First-principles data

compound & symmetry & system & theory & strain energy [meV/atom] & uniaxial stress σ (positive in tension) [GPa] \\
\hline
SiO$_2$ (silica) & Fddd, orthorhombic & +1% uniaxial strain along [100] & non-SCC DFTB (tight binding) & 0.498 & 1.234 \\